Calculated properties

## monoclinic HfO2 in P21/c
LDA results
E − E<sub>fluorite</sub>: -56.35 meV per atom

## antipolar orthorhombic ZrO<sub>2</sub>
rigid-ion Morse (force field) results
E − E<sub>fluorite</sub>: -5.65 meV per atom